Simulation summary

crystal & theory & Si-I distance in the transition state (breaking bond) [Å] & magnitude of the transition state's imaginary frequency (rigid slab) [cm-1] & net Bader charge on the adsorbate in the transition state [e] & zero-point correction to the forward barrier [eV] \\
\hline
the reaction SiI3N(CH3)2* → SiI2N(CH3)2* + I* on Si-terminated C49-TiSi2(021) (axes a < c < b) & rev-vdW-DF2 & 2.92 & 61 & -0.27 & -0.03 \\